First-principles data

- monoclinic Ti3SiO8 (space group Pm, #6), vanadium substituting for Ti (site 3 of 3), 1 in 6: WC (remark: doubtful: it includes the strain energy of another functional's geometry) substitutional energy 2.62 eV
- tetragonal Rh3PtAl4(110) surface (space group P4/mmm, #123), 10.4 Å film: DFT (r2SCAN) surface energy 1.83 J/m²